DFT results

Task: estimate the transition-state theory on r2SCAN+rVV10 result for the reaction Ru(tmm)(CO)3 → Ru(tmm)(CO)2* + CO* (Ru(tmm)(CO)3 = tricarbonyl(trimethylenemethane)ruthenium) at a full inhibitor layer of butylphosphonic acid (bound by BuPO3H2 → PC4H10O3* + ½ H2; 5.7 per nm²), less one molecule per cell, on Ru (0001), bare (1.57 nm² slab cell, gas phase at 10 Pa) (remark: not checked against measurements; from a constrained structure, not a true saddle; the inhibitors move aside, over an unknown barrier; the reference layer relaxed to a lower form; with estimated vibrations).
Answer: log10 of the prefactor of the reaction from the adsorbed state in s⁻¹ (250 °C) 12.5 and log10 of the rate constant of the reaction from the adsorbed state in s⁻¹ (250 °C) -18.6

Q: What does RPBE//rev-vdW-DF2 give for the reaction Al(N(CH3)2)2(Cp)* → Al(N(CH3)2)(Cp)* + N(CH3)2* on Al-terminated γ-TiAl(110)?
A: The activation barrier from the adsorbed reactant is 0.32 eV and the energy of the transition state relative to the gas-phase reactant is -0.44 eV.

Q: What does ωB97M-V//ωB97X-D3(BJ) give for the gas-phase dissociative electron attachment e⁻ + Co(EtCp) → Co + EtCp⁻ (remark: not checked against measurements; unsure, as CCSD(T) disagrees)?
A: The thermochemical threshold energy at 0 K is 1.28 eV.

Task: estimate the r2SCAN+rVV10 result for initially bare rutile SnO2(110), after adsorbing 4.7 HCl per nm² (1.29 nm² cell) (remark: sensitive to the slab's thickness).
Answer: mean Bader charge before the modification (surface Sn bonded to 1 Cl of the added atoms) 2.53 e, mean Bader charge after the modification (surface Sn bonded to 1 Cl of the added atoms) 2.53 e, mean length of the intact back bonds to O before the modification (surface Sn bonded to 1 Cl of the added atoms) 2.035 Å and mean length of the intact back bonds to O after the modification (surface Sn bonded to 1 Cl of the added atoms) 2.076 Å

Task: estimate the r2SCAN result for polar orthorhombic HfO2 whose cation sites are 12.5% Gd and 6.25% Ge, with 3.12% of the O sites vacant to compensate (0 GPa, Hf26Gd4Ge2O62 quasirandom supercell, single configuration).
Answer: mean static permittivity (at fixed strain) 22.4, static permittivity along the long axis a (at fixed strain) 20.0, static permittivity along b (at fixed strain) 23.7 and static permittivity along the polar axis c (at fixed strain) 23.5

Q: What does B2GP-PLYP-D3(BJ)//ωB97X-D3(BJ) give for the gas-phase EI fragmentation pathway AlCl2(SH) + e⁻ → [AlCl2]⁺ + SH + 2e⁻ (remark: not checked against measurements)?
A: The thermochemical threshold energy at 0 K is 11.74 eV.

Q: What does ωB97M-V/C-PCM//B3LYP-D4 give for the aqueous reaction of HF with SiF3–NH2 (a molecular model of silicon nitride) to cleave the Si–N linkage (3 extra explicit H2O, [etchant] = 1 M, associative pathway) (remark: this method missed its lab check)?
A: The Gibbs energy of the fourth transition state relative to the separated reactants (Si-N breaks and 3 H transfers, 25 °C) is 1.7 kJ/mol and the Gibbs energy of the product complex relative to the separated reactants (25 °C) is -93.9 kJ/mol.

Q: What does PBEsol give for the Al impurity on the (111) surface of Cu (Fm-3m) (Al adatom in a terrace hcp hollow of the unreconstructed stepped (332) surface, 11.7 Å terraces separated by close-packed B steps with triangular microfacets, one adatom per 7.6 Å of step) (remark: converged only to about 0.04 eV)?
A: The change in the work function from the clean surface's is -0.26 eV.